Calculated properties

At the r2SCAN+rVV10 level, TaCo<sub>2</sub>Be [P4/mmm, No. 123] (partner: MgO(001), face: (0 0 1)) shows a work of adhesion to MgO(001) by r2SCAN+rVV10 of 1.44 J/m².
At the r2SCAN+rVV10 level, V<sub>2</sub>ReCo [P4/mmm, No. 123] shows a work of adhesion to MgO(001) by r2SCAN+rVV10 of 2.61 J/m² and a wetting ratio with MgO(001) by r2SCAN+rVV10 of 0.41.
At the r2SCAN+rVV10 level, W<sub>9</sub>Re [P-1, No. 2] shows a work of adhesion to MgO(001) by r2SCAN+rVV10 of 1.02 J/m², an energy of the interface with MgO(001) by r2SCAN+rVV10 of 4.12 J/m² and a wetting ratio with MgO(001) by r2SCAN+rVV10 of 0.13.